* the reaction cyclo[C(CH(CH2)(CH3))CHCHC(CH3)CHCH]* → cyclo[C(C(CH2)(CH3))CHCHC(CH3)CHCH]* + H* on Ru(10-15): rev-vdW-DF2 dTS(C-H), breaking bond 1.47 Å, transition-state imaginary-mode wavenumber with immobile slab atoms, sign dropped 639 cm^-1, net adsorbate charge at the transition state from Bader analysis -0.49 e, ZPE correction to the forward barrier -0.15 eV
* clean Mo(110), reaction C6H17N2Si* + H2O → SiMe2(NMe2)2 + OH* at a full inhibitor layer of bis(dimethylamino)dimethylsilane (bound by SiMe2(NMe2)2 → SiC6H17N2* + ½ H2; 2.0 per nm²), lateral cell area 1.54 nm², under 10 Pa of gas: transition-state theory on rev-vdW-DF2//r2SCAN+rVV10 (remark: r2SCAN+rVV10 missed its lab check on layers' densities and losses; includes a rearrangement of the surface; other bonds change too; the loss may only thin the layer) base-10 logarithm of the per-site net rate in s⁻¹ at 150 °C, assuming no competing reactions -3.2, base-10 logarithm of the per-site net rate in s⁻¹ at 250 °C, assuming no competing reactions -2.5, base-10 logarithm of the per-site net rate in s⁻¹ at 350 °C, assuming no competing reactions -2.0, base-10 logarithm of the per-site net rate in s⁻¹ at 450 °C, assuming no competing reactions -1.6
* the gas-phase dissociative ionization e⁻ + GaCl(OH2) → Ga(OH2)⁺ + Cl + 2 e⁻: B2GP-PLYP-D3(BJ)//ωB97X-D3(BJ) (remark: not checked against measurements) minimum energy thermochemically required for the reaction at 0 K 9.92 eV
* hydroxylated monoclinic HfO2(-111), with 2.3 terminal OH and 2.3 bridging OH per nm², after replacing 4.6 OH per nm² by F, lateral cell area of 1.31 nm²: r2SCAN+rVV10 (remark: from a provisional projection) mean ICOHP per F–Hf bond, added F with 2 Hf neighbours -3.94 eV, mean F-Hf bond order (ICOBI) for added F bonded to 2 Hf 0.41
* step AlH(CH3)2Cl* + Cu* → AlH(CH3)Cl* + Cu(CH3)* on the Al-terminated (001) facet of the θ phase of CuAl2: rev-vdW-DF2 (remark: this method missed its lab check; an adsorbate has partly split; the surface itself rearranges; further bonds break past the saddle) ETS − EIS, with the reactants adsorbed separately as the initial state 0.82 eV
* pristine RuAl(110), surface Ru atom (bonded to 6 Al and 4 Ru, and to Cl of the adsorbate; level with the adsorbate-free surface's top heavy atom; one of 2 alike) beside reacted NbCl5 (split into Cl3Nb (on Al and Ru) and 2 × Cl (on Al and Ru)), at a coverage of 1.00/nm²: r2SCAN on r2SCAN+rVV10 geometries (remark: other products may be lower) Bader charge on Ru in the ground state -1.61 e, final-state Bader charge of Ru, including the core-hole charge -1.47 e
* interstitial Zr inside the layer in free-standing monolayer 1T-ZrSe2: HSE (remark: a further charge may be stable) thermodynamically stable charge state with the Fermi level at mid-gap 2 e, maximum stable defect charge q_max 2 e, smallest stable q (signed) 0.00 e
* TiSi2 in Fddd, Pd on Si's site, rich limits set by the pure elements or spontaneous vacancies, ignoring other compounds: RPBE on r2SCAN geometries (remark: not checked against measurements) E_sol(Pd), Ti-rich, μ_Pd = E_bulk(Pd) 0.25 eV, E_sol(Pd), Si-rich, μ_Pd = E_bulk(Pd) 1.03 eV
* GeS2 with an amorphous structure, reaction Ge-S + H2O → Ge-OH + H-S of one molecule with one Ge-S bond, lowest-lying among such bonds considered: r2SCAN+rVV10 (remark: barely checked against measurements; a learned potential made the glass; probably about 0.2 eV too low, to judge by coupled cluster on molecules; the attacked bond doesn't fully break) reaction barrier measured from the free molecule and the empty glass -0.29 eV
* Si(110) with an overlayer of SiO2, Si atom (bonded to 4 O at 1.61 to 1.63 Å; 4.9 Å from the defect's centre; 5.0 Å into the amorphous SiO2 from the interface) at a Si dangling bond (backed by three O) (charge 0; spin moment 1 μB; 4.3 Å into the amorphous SiO2 from the interface) in a stack: PBEsol ΔSCF on HSE06 geometries (remark: atoms' shifts narrowly missed their lab check; one small model of the interface; the mean of any spin-split line; the frozen core made Si's shifts 12% too large in test molecules) defect-induced shift in the Si 2p binding energy of the same atom 0.00 eV
* a-SiO2 with a surface OH coverage of 4.1 per nm², reaction O-H* + Si(nBu)(OH)3 → O-Si(nBu)(OH)2* + H2O (Si(nBu)(OH)3 = butyltrihydroxysilane), lateral cell area: 1.45 nm²: HSE06-D3(BJ)//r2SCAN+rVV10 (remark: not checked against measurements; one patch of a glass that a learned potential made; the slab has a lower form) adsorbed-product state energy with respect to the isolated reactants -1.57 eV, reaction energy between isolated reactants and isolated products -0.97 eV, reaction energy from the separated reactants to the separated products, with the surface annealed -1.14 eV, E_des of the gaseous product 0.59 eV
* aqueous Ge(SiH3)3-SiH3 + OH⁻ reaction (Ge–Si cleavage, SiGe cluster model), explicit solvation by 3 extra waters, 1 molar etchant, direct channel, not via an adduct: ωB97M-V/C-PCM//B3LYP-D4 (remark: this method missed its lab check; ωB97M-V's barriers for Ge and SiGe are far above those from measured etch rates) ΔG‡ at 25 °C (maximum rise in G from the reactants or any prior minimum) 130.2 kJ/mol, log10 k (Eyring, per bond, k in s⁻¹, 25 °C, 1 M etchant) -10.0
* wurtzite GaN doped with 16.7% Lu on the cation sites, (0001) layer biaxially strained by 0%, one Ga40Lu8N48 quasirandom cell, no configurational averaging: r2SCAN+rVV10 (remark: not checked against measurements) ε11^S (static, ⊥ c) 10.06, static dielectric tensor component ε33 at fixed strain 11.68
* Al2O3/Al0.25Ga0.75N(0001) interface with a nearby nitrogen vacancy, 4.0 Å into the Al0.25Ga0.75N from interface 1, the Ga face, (0001), of Al0.25Ga0.75N against Al2O3, total charge +2, reaction: H in the N vacancy → the vacancy + H on a nearby anion: HSE (remark: one path at one site in one model; the products have a lower arrangement; not checked against measurements) back-reaction barrier, Eb,rev 0.81 eV, energy of the final state relative to the initial state 1.51 eV
* N on O's site in amorphous In-Ga oxide (In:Ga = 1:2), at an O site originally bonded to Ga at 1.81 Å, Ga at 1.86 Å, In at 2.06 Å: HSE06 (relaxed in HSE06) (remark: a learned potential made the glass; not checked against measurements, and a related check on crystals missed; the RPA puts such levels lower in energy; one site in one model) (+1/−1) charge transition level below the CBM 0.98 eV
* Lu + Bi system (two neutral atoms in free space), spin-polarized (unrestricted), lowest state found: scalar-relativistic LDA (remark: unlike r2SCAN's) number of unpaired electrons (nα − nβ) at r = 1.4 Å 0.00